Calculated properties

Heusler MnCu₂In, (110) face, 8.6 Å film by SCAN+rVV10 (remark: doubtful) -> spin polarization near the Fermi level -28.52 %
Co₃GaAl₂ (No. 123), (110) face, 8.0 Å film by DFT (r2SCAN) -> WF 4.94 eV
Nb4InC2Se (P-6m2), N substituting for C, 25% N by optB86b-vdW -> density of electronic states g(E) within roughly 0.4 eV on either side of the Fermi level 0.493 states/eV per atom
Zr₂InAl (No. 47), (110) face, 10.0 Å film by HSE03 -> calculated energy band gap 0.00 eV
La₃Co (No. 62), (001) face, 13.0 Å film by hybrid DFT (HSE06) (remark: doubtful: it includes the strain energy of another functional's geometry) -> surface energy γ 0.86 J m-2
In₅Ga₂P₆As (No. 160), Al substitutional on Ga (next to 4 P), 1 in 6 by hybrid DFT (HSE06) -> calculated maximum bandgap in the neighbourhood of the Fermi energy 0.986 eV, calculated highest occupied to lowest unoccupied eigenvalue gap 0.986 eV
Zr₄PtGa₃ (No. 25), neutral Ga on the Pt site, 32-atom cell, from the pure elements by hybrid DFT (HSE06) (remark: doubtful: it includes the strain energy of another functional's geometry) -> defect formation enthalpy ΔH_f 1.01 eV
Hf₃Pb (No. 194) by SevenNet-0 (machine-learned potential) -> formation energy per atom -0.02 eV/atom
WSi₂C₃ (No. 44), (010) face, 19.1 Å film by DFT (r2SCAN) -> surface energy γ 1.42 J m-2
In₂PAs (No. 31), (100) face, 6.3 Å film by DFT (LDA) -> E_vac − E_VBM 5.20 eV
PtPb2 (I4/mcm), (100) surface, 13.9 Å film by HISS+SOC -> calculated energy band gap 0.00 eV
Mg₅Sb (No. 65), (100) face, 6.6 Å film by r2SCAN+D3(BJ) -> surface energy γ 0.80 J m-2
Ag₇Al (No. 139) by DFT-PBEsol -> softest optical mode frequency at q = 0 (negative if unstable) 79.26 cm⁻¹
KLiCu2Br4 (I222) by GW (G₀W₀@r2SCAN) -> calculated direct gap E_g,dir 4.498 eV
Na₃AgTe₄O₁₄ (No. 12) by DFT (r2SCAN) -> cell volume per atom 12.5 Å³ per atom
tetragonal zircon bismuth vanadium tetraoxide, (100) face, 7.3 Å film by rev-vdW-DF2 (remark: doubtful: it includes the strain energy of another functional's geometry) -> surface energy γ 0.47 J m-2
AmOBr (americium(III) oxybromide) (No. 129) by LDA+U (remark: doubtful) -> density of electronic states g(E) within roughly 0.4 eV on either side of the Fermi level 0.001 states/eV per atom
HfNb2MoC4 (C2/m) by DFT (r2SCAN) -> formation energy per atom -0.61 eV/atom
CaIrAl₄Si₂ (No. 123) by hybrid DFT (HSE06) -> density of electronic states g(E) within roughly 0.4 eV on either side of the Fermi level 0.167 states/eV per atom
cubic quadruple perovskite CaMn₇O₁₂ by DFT (r2SCAN) (remark: not the ground state) -> a 7.358 Å
Ti4Cu3 (P6/mmm) by r2SCAN+SOC -> formation energy per atom -0.07 eV/atom
CoCrP2 (P21/m), (010) surface, 6.1 Å film by DFT-PBEsol -> density of electronic states g(E) within roughly 0.2 eV on either side of the Fermi level 0.864 states/eV per atom, spin polarization near the Fermi level 11.43 %, largest local spin magnetic moment μ_spin 1.443 Bohr magnetons
Fe2NiTe2, V substituting for Fe in a sheet, 1 in 8 by DFT (LDA) (remark: doubtful: it includes the strain energy of another functional's geometry) -> ΔE_sub -1.11 eV
Sr₂CaRuO₆ (No. 225) by LDA (VWN) (remark: not the ground state) -> net spin moment 0.11 Bohr magnetons per atom
RhTeCl (No. 12), 2D form, 1 layer by HSE06+D3(BJ) -> E_vac − E_VBM 6.43 eV
NaAcPb₂S₄ (No. 139), (100) face, 11.8 Å film by hybrid DFT (HSE06) -> mean nearest-neighbour distance 2.811 Å, geometric slab thickness excluding atomic radii 9.206 Å, shortest interatomic distance d_min 2.711 Å
Na₂Li₂NpO₅ (No. 8), (010) face, 6.7 Å film by DFT-PBEsol -> E_vac − E_VBM 2.65 eV
HfZrIr4Zn2 (P4/mmm), Sc substituting for Zr, 1 in 4 by PET-OMat-S (machine-learned potential) -> ΔE_sub -0.01 eV
VCoGe (No. 62), (100) face, 14.9 Å film by DFT (r2SCAN) -> calculated energy band gap 0.00 eV
ScHfN (No. 156), (112̄0) face, 6.4 Å film by PET-MAD-S 1.6 (machine-learned potential) -> surface energy γ 2.02 J m-2
Ga₅N₂P₂As (No. 44), (100) face, 3.6 Å film by DFT-PBEsol -> surface energy γ 0.65 J m-2
wolframite-type ScTaO4 (P2/c), Al substituting for Sc, 1 in 4 by hybrid DFT (HSE06) -> calculated maximum bandgap in the neighbourhood of the Fermi energy 5.631 eV, calculated highest occupied to lowest unoccupied eigenvalue gap 5.631 eV